Calculated properties

CeSiO (R-3m) by r²SCAN -> bulk modulus B0 79 GPa
Zn2VO4 (Imma) by r2SCAN+U -> bulk modulus B0 182 GPa
orthorhombic Sn2AgSr3 (No. 62) by r²SCAN -> bulk modulus B0 30 GPa
CeZrIn6 (P4/mmm) by GGA-PBEsol -> bulk modulus B0 74 GPa
orthorhombic RhY3 (No. 62), no spin by r²SCAN -> bulk modulus B0 56 GPa
BaGd2CuO5 (Pnma) by r²SCAN -> bulk modulus B0 127 GPa
trigonal In3Y9O2 (No. 164) by r²SCAN -> bulk modulus B0 72 GPa
TaFeSi (Pnma) by r²SCAN -> bulk modulus B0 196 GPa
TaSb3O7 (P21) by r²SCAN -> bulk modulus B0 34 GPa
α-sodium metavanadate by r2SCAN+U -> bulk modulus B0 37 GPa
tetragonal MgKP (No. 129) by r2SCAN+rVV10 -> bulk modulus B0 35 GPa
NiZnGa (P42/mmc) by r²SCAN -> bulk modulus B0 119 GPa
tetragonal Zr16HfSi7 (No. 97) by r²SCAN -> bulk modulus B0 123 GPa
dimorphite (tetraarsenic trisulfide) by r2SCAN+rVV10 -> bulk modulus B0 12 GPa [lab value: bulk modulus 17 GPa (dimorphite, isothermal, static compression)]
Fe2Co5Al (Pbam) by r²SCAN -> bulk modulus B0 183 GPa
stannite HgCu2GeTe4 by r2SCAN+rVV10 -> bulk modulus B0 55 GPa
tetragonal Al4CuPd2 (No. 123) by r2SCAN+rVV10 -> bulk modulus B0 141 GPa
hexagonal SnNi7 (No. 187) by r²SCAN -> bulk modulus B0 192 GPa
monoclinic RuNi3Ge4 (No. 6) by r²SCAN -> bulk modulus B0 163 GPa
orthorhombic RuZr6O (No. 26) by r²SCAN -> bulk modulus B0 120 GPa
orthorhombic Ir7Cr3 (No. 38) by r²SCAN -> bulk modulus B0 276 GPa
orthorhombic ZnMg3S4 (No. 31) by r2SCAN+rVV10 -> bulk modulus B0 65 GPa
tetragonal ZnCo5Mn4 (No. 123) by r²SCAN -> bulk modulus B0 188 GPa
orthorhombic ZnNi3Ho4 (No. 25) by r²SCAN -> bulk modulus B0 80 GPa
orthorhombic TiSc2N (No. 71) by r²SCAN -> bulk modulus B0 107 GPa
orthorhombic InEr3Se2 (No. 71) by r²SCAN -> bulk modulus B0 72 GPa
tetragonal InAg2BS4 (No. 82) by r2SCAN+rVV10 -> bulk modulus B0 76 GPa
tetragonal ZnHg3Se4 (No. 121) by r2SCAN+rVV10 -> bulk modulus B0 55 GPa
monoclinic TiAlFeO5 (No. 12) by r2SCAN+U -> bulk modulus B0 195 GPa
monoclinic Pd6Sr2Ge (No. 12) by r²SCAN -> bulk modulus B0 101 GPa
tetragonal SmCeSi (No. 139) by r2SCAN+rVV10 -> bulk modulus B0 67 GPa
monoclinic Mg7La4Ge6 (No. 12) by r²SCAN -> bulk modulus B0 61 GPa